DFT (r2SCAN) predicts that BaNi₄Sr in #71 has an enthalpy of formation of 0.11 eV atom⁻¹.